Simulation summary

## CdPbO2 (P4mm)
r²SCAN results
conduction-band effective mass: 0.35 m₀

## Ga3Se2S (Cm), sheet, 1 layer
LDA results
conduction-band effective mass: 0.17 m₀

## HgInGaSe4 (C2)
PBE results
conduction-band effective mass: 0.11 m₀

## ZnCd₃S₃Se (No. 38)
PBE results
conduction-band effective mass: 0.11 m₀

## Sn₂GeSiN₄ (No. 28)
PBE results
conduction-band effective mass: 0.31 m₀

## delta-gallium(II) selenide, atomically thin sheet, 1L nanosheet
rev-vdW-DF2 results
conduction-band effective mass: 0.15 m₀

## Ga₂AlAs₃ (No. 6)
PBEsol results
conduction-band effective mass: 0.05 m₀

## beta-H₂NiO₂
LDA results
conduction-band effective mass: 1.48 m₀

## Ba₂SrCaTi₄O₁₂ (No. 139)
PBE results
conduction-band effective mass: 0.57 m₀

## SnSiO₄ (No. 31)
PBEsol+D3(BJ) results
conduction-band effective mass: 0.29 m₀

## InGaTe₅ (No. 82)
r²SCAN results
remark: doubtful
conduction-band effective mass: 0.20 m₀

## ScGaAlInO₆ (No. 146)
RPBE results
conduction-band effective mass: 0.35 m₀

## BaPbS₂ (No. 166)
PBE results
conduction-band effective mass: 0.28 m₀

## MoSeTe (P63mc), sheet, 3 layers
rev-vdW-DF2 results
remark: doubtful: the gap is so narrow that the bands may be inverted
conduction-band effective mass: 0.65 m₀

## Zr₂SnPtS₈ (No. 12), atomically thin sheet, 2 ML
optB88-vdW results
conduction-band effective mass: 0.60 m₀

## rock-salt LiCl (Fm-3m)
PBEsol results
conduction-band effective mass: 0.46 m₀